First-principles data

We ran PET-OMat-S (machine-learned potential) on TiNbAl$_{6}$ in Cmmm and found that its polycrystalline shear modulus in the Voigt-Reuss-Hill approximation is 85.89 GPa and its isotropic Young's modulus in the Voigt–Reuss–Hill (VRH) scheme is 206.3 GPa.